| Compound | Symmetry | Theory | Result |
|---|---|---|---|
| Mg3MnSe4 | P-43m | r²SCAN+rVV10, with HSE06's ε∞ | largest coupling of a longitudinal thickness vibration 1.2 %; largest longitudinal piezoelectric voltage coefficient 83.3 mV m/N; largest harvesting figure e31,f²/ε 0.9 GPa; largest coupling of a shear thickness vibration 3.2 % |
| Zn3MnS4 | P3m1 | r²SCAN+rVV10, with HSE06's ε∞ | largest coupling of a longitudinal thickness vibration 0.4 %; largest longitudinal piezoelectric voltage coefficient 37.7 mV m/N; largest harvesting figure e31,f²/ε 0.8 GPa; largest coupling of a shear thickness vibration 1.2 % |
| Mg3ZnO4 | Cm | r²SCAN+rVV10 | largest coupling of a longitudinal thickness vibration 24.7 %; largest longitudinal piezoelectric strain coefficient 26.7 pC/N; largest longitudinal piezoelectric stress coefficient 1.77 C/m²; largest transverse coefficient e31,f of a clamped film 1.92 C/m²; largest longitudinal piezoelectric voltage coefficient 211.9 mV m/N; largest harvesting figure e31,f²/ε 43.8 GPa |
| HgZn$_3$Te$_4$ | I$\bar{4}$2m, tetragonal | r²SCAN+rVV10 | largest coupling of a longitudinal thickness vibration 0.0 %; largest longitudinal piezoelectric strain coefficient 0.385 pC/N; largest longitudinal piezoelectric stress coefficient 0.02 C/m²; largest transverse coefficient e31,f of a clamped film 0.03 C/m²; largest longitudinal piezoelectric voltage coefficient 3.5 mV m/N; largest harvesting figure e31,f²/ε 0.0 GPa |
| AlSb(BO$_3$)$_2$ | R$\bar{3}$, rhombohedral | a symmetry test for piezoelectricity | largest coupling of a longitudinal thickness vibration 0.0 %; largest longitudinal piezoelectric strain coefficient 0.0 pC/N; size of the longitudinal piezoelectric coefficient d along c 0.0 pC/N; largest longitudinal piezoelectric stress coefficient 0.00 C/m²; largest transverse coefficient e31,f of a clamped film 0.00 C/m²; largest longitudinal piezoelectric voltage coefficient 0.0 mV m/N |
| In$_2$AlN$_3$ | Cmc2$_1$, orthorhombic | r2SCAN | largest coupling of a longitudinal thickness vibration 6.0 %; largest longitudinal piezoelectric strain coefficient 7.4 pC/N; largest longitudinal piezoelectric stress coefficient 1.38 C/m²; largest transverse coefficient e31,f of a clamped film 1.08 C/m²; largest longitudinal piezoelectric voltage coefficient 60.7 mV m/N; largest harvesting figure e31,f²/ε 10.2 GPa |
| CuZn$_2$GaTe$_4$ | I$\bar{4}$2m, tetragonal | r²SCAN+rVV10 | largest coupling of a longitudinal thickness vibration 0.1 %; largest longitudinal piezoelectric strain coefficient 1.09 pC/N; largest longitudinal piezoelectric stress coefficient 0.08 C/m²; largest transverse coefficient e31,f of a clamped film 0.07 C/m²; largest longitudinal piezoelectric voltage coefficient 10.6 mV m/N; largest harvesting figure e31,f²/ε 0.0 GPa |
| Al$_3$CrO$_6$ | R3, rhombohedral | r²SCAN, with HSE06's ε∞ | largest coupling of a longitudinal thickness vibration 0.6 %; largest longitudinal piezoelectric voltage coefficient 15.8 mV m/N; largest harvesting figure e31,f²/ε 1.0 GPa; largest coupling of a shear thickness vibration 0.9 % |